Computed values

- SrO in the rock-salt structure with Ba occupying 8 of the 16 Sr sites in the cell, one SQS supercell relaxed to zero stress, P1 symmetry, pseudocubic a ≤ b ≤ c: LDA (remark: not checked against measurements; includes local shifts around the defects) mean polar off-centring of strontium along the a axis 0.005 angstrom, average polar shift of Sr in the b direction 0.003 angstrom, average polar displacement of Sr along c 0.007 angstrom